First-principles data

formula, symmetry, method, computed direct band gap [eV]
RbCrSnS4, Pm, HSE06, 2.38
Be2BrF3, C2, HSE06, 7.07